DFT results

Q: What does r²SCAN give for V₃Rh₅ (space group Pbam, no. 55)?
A: The volume per atom is 13.5 A^3/atom.

Task: estimate the r²SCAN result for Tl₂NpO₆ (space group Pbcn, no. 60).
Answer: volume per atom 14.5 A^3/atom